Calculated properties

- AuCuBa₂N (P4/mmm): r2SCAN+rVV10 computed band gap 0.0 eV
- ZnCa₂AsP (P2₁/m): r²SCAN computed band gap 0.8 eV